orthorhombic ordered Ba0.5Sr0.5O (Pmmn)
functional: r2SCAN meta-GGA
electron effective mass: 0.53 mₑ

TlInS2 (R-3m)
functional: r2SCAN meta-GGA
electron effective mass: 0.27 mₑ